Within DFT-r2SCAN, cubic Be<sub>5</sub>Fe [#216] (uniaxially strained by +1.5% along [001]) is found to have an electronic DOS in a window of about ±0.2 eV centered on the Fermi energy of 0.470 states/eV per atom, a spin polarization P close to the Fermi level of -70.50 %, a max. atomic spin moment m<sub>s</sub> of 1.906 Bohr magnetons, an E(ε) − E(0) of 1.736 meV atom⁻¹ and a uniaxial tensile stress (negative in compression) of 4.022 GPa.